crystal  symmetry  system  functional  remark  result
Ti2AlC  P63/mmc  slip by 1/3[11-20] on (0001), between atomic planes 2.28 Å apart  r2SCAN meta-GGA  not checked against measurements  unstable stacking fault energy (relaxed only along the normal) 1517 mJ/m²; fraction of the slip at the energy's maximum (relaxed only along the normal) 0.5; greatest restoring stress (relaxed only along the normal) 15.04 GPa
H2S adsorbed on β-Si3N4(0001) with 6.0 OH and 6.0 NH per nm²  -  coverage 0.67 per nm², intact  r²SCAN+rVV10  the surface is metastable, as it has a lower form  shortest hydrogen bond (S-H···O, from the adsorbate's H to the acceptor) 2.26 Å; largest change in S-H bond length on adsorption 0.007 Å
isolated neutral Li–K diatomic system  -  lowest-lying state found, measured from the free-atom dissociation limit  scalar-relativistic MP2  not checked against measurements  interaction energy (0.25 Å apart) 953.4 eV; interaction energy (0.3 Å apart) 657.3 eV; interaction energy (0.35 Å apart) 463.9 eV; interaction energy (0.4 Å apart) 335.1 eV; interaction energy (0.45 Å apart) 248.1 eV; interaction energy (0.5 Å apart) 188.6 eV
methylated amorphous SiO2 (a model of SiOCH), with 2.8 Si-CH3 and 1.4 OH per nm²  -  reaction O-H* + Ge2H6 → O-GeH2(GeH3)* + H2, 1.45 nm² cell  rev-vdW-DF2//r²SCAN+rVV10  r2SCAN+rVV10 missed its lab check on barriers; one patch of a glass that a learned potential made; the slab may have a lower form  activation barrier (from the adsorbed state) 1.91 eV; transition-state energy (relative to the separated reactants) 1.49 eV
elementary step SiIN(C(CH$_3$)(NCH$_3$))(CH$_3$)* → SiN(C(CH$_3$)(NCH$_3$))(CH$_3$)* + I* on the nickel-terminated (100) surface of δ-Ni$_2$Si (lattice parameters b < a < c)  -  -  RPBE//rev-vdW-DF2  an adsorbate has partly split  activation barrier from the adsorbed reactant 0.02 eV
Σ11 (113)[1-10] symmetric tilt grain boundary in CsCl-type IrAl  -  -  DFT (PBEsol)  not checked against measurements  grain boundary energy 1.403 J/m²
amorphous In-Ga-Zn-O (In:Ga:Zn = 1:4:1)  -  Ga atom (bonded to 6 O at 1.87 to 2.28 Å), non-defective cell, melt-quench realization 2  r²SCAN with semicore states  such values missed their lab check; a learned potential made the glass; the sign means little, as η is near 1  quadrupole coupling C_Q of ⁷¹Ga 15.4 MHz
the gas-phase ion-pair formation e⁻ + InCl2(OSiH3) → InCl(OSiH3)⁺ + Cl⁻ + e⁻  -  -  B2GP-PLYP-D3(BJ)//ωB97X-D3(BJ)  not checked against measurements  thermochemical threshold energy at 0 K 8.00 eV
reaction Ir(CH2CHCH2)3(g) + 21 O3(g) → Ir(s) + 9 CO2(g) + 9/2 H2(g) + 21 O2(g) + 3 H2O(g)  -  -  optB88-vdW//rev-vdW-DF2  this method missed its lab check, putting depositions too far uphill  electronic reaction energy -72.57 eV; reaction free energy with each gas at 1 bar (200 °C) -83.17 eV; reaction free energy with each gas at 1 bar (300 °C) -85.30 eV; reaction free energy with each gas at 1 bar (400 °C) -87.39 eV
amorphous In-Zn-O with In:Zn = 1:2  -  O atom (bonded to 1 In and 2 Zn; 2.62 Å from the defect) at interstitial H (charge -1; as H on metal; nearest metals Zn at 1.6 Å, In at 1.9 Å, Zn at 2.7 Å, Zn at 2.8 Å and Zn at 2.8 Å)  LAK on r²SCAN geometries  such values missed their lab check; a learned potential made the glass; the structure isn't a minimum in HSE06; usually not the lowest form at this charge; the sign means little, as η is near 1  quadrupole coupling C_Q of ¹⁷O 3.76 MHz
rhombohedral Sb$_2$Te$_3$  #166  substitutional Si on the Sb site (Si$_\text{Sb}$)  DD-RSH-CAM + a hydrogenic model with r²SCAN's band mass  an unsure finite-size correction; spin-orbit coupling matters here, and is left out; this method missed its lab check  transition level above valence band (0/-1) 0.00 eV; transition level below conduction band (0/-1) 0.28 eV
CuAu-type InGaAs$_2$  -  Ga on the As site (Ga$_\text{As}$), M$_{tot}$ = 0 μ_B at q = 0, M$_{tot}$ = 1 μ_B at q = -1  DD-r²SCAN  -  mass-weighted displacement ΔQ between the charge states (0/-1) 4.18 amu^½ Å; largest displacement of an atom between the charge states (0/-1) 0.16 Å
SrAuCd  #62  structure optimized with r2SCAN, axes chosen so that c > a > b  LAK + Boltzmann transport with a constant mean free path  the same calculation in r2SCAN missed its lab check  ordinary weak-field Hall coefficient at 295 K (negative if electron-like) (field along a) 3.85 ×10⁻¹⁰ m³/C; ordinary weak-field Hall coefficient at 295 K (negative if electron-like) (field along b) -4.37 ×10⁻¹⁰ m³/C; ordinary weak-field Hall coefficient at 295 K (negative if electron-like) (field along c) 3.48 ×10⁻¹⁰ m³/C; ordinary weak-field Hall coefficient at 295 K (negative if electron-like) (averaged over directions) 0.987 ×10⁻¹⁰ m³/C
the gas-phase dissociative ionization e⁻ + SiF(NH2)2 → Si(NH2)2 + F⁺ + 2 e⁻  -  -  PBE0-D3(BJ)//ωB97X-D3(BJ)  not checked against measurements  thermochemical threshold energy at 0 K 21.99 eV
InGaZnO$_4$  #10  Ga on the In site (Ga$_\text{In}$), ordered cation sublattice, most stable configuration taken separately for each charge state  r2SCAN meta-GGA  not checked against measurements  lowest principal value of the elastic dipole (positive if it expands the crystal) (charge 0) -11.2 eV; middle principal value of the elastic dipole (positive if it expands the crystal) (charge 0) -10.6 eV; highest principal value of the elastic dipole (positive if it expands the crystal) (charge 0) -4.5 eV
gas-phase ion-pair dissociation e⁻ + CF$_3$CF=CHF → CHFCFCF$_2$⁺ + F⁻ + e⁻  -  parent molecule: (Z)-1,2,3,3,3-pentafluoropropene  ωB97M-V//ωB97X-D3(BJ)  not checked against measurements  thermochemical threshold energy at 0 K 9.59 eV